Computed values

[rev-vdW-DF2//r2SCAN+rVV10] clean Rh(111) surface after uptake of 16.1 Cl atoms/nm², in-plane supercell area: 0.75 nm2 (remark: a rebuilt layer, which a real surface needn't reach; r2SCAN+rVV10 missed its lab check on level shifts; r2SCAN+rVV10's magnetism here may be an artefact): WF = 7.05 eV, work function change upon surface modification = 1.61 eV